Calculated properties

compound; space group; system; method; result
tetragonal AlFeGe; No. 129; (001)-oriented surface, 10.9 Å film; HSE06; calculated band gap 0.0 eV
trigonal GaInTe; No. 156; (11-20)-oriented surface, 10.4 Å film; r2SCAN; density of states N(E) averaged over approximately EF ± 0.2 eV 0.268 states/eV per atom